When a Zn atom (with a share of the trapped electrons; neighbours O at 1.90, 1.97 and 2.48 Å; nearest metal Zn at 2.68 Å; 1.4 Å from the defect) at an O vacancy (charge 0; the missing O was bonded to 1 In and 2 Zn; nearest metals Zn at 1.4 Å, In at 1.7 Å, Zn at 1.8 Å, In at 3.2 Å and Zn at 3.5 Å) in InGaZnO4 (amorphous, quench rate = 270 K/ps) is calculated with r2SCAN (remark: not checked against measurements; a learned potential made the glass; the structure isn't a minimum in HSE06; with the core hole its sign may differ), the initial-state Zn 1s binding-energy shift (relative to its element's mean in the defect-free film) is 1.26 eV and the initial-state Zn 1s binding-energy shift (relative to the same atom without the defect) is 1.29 eV.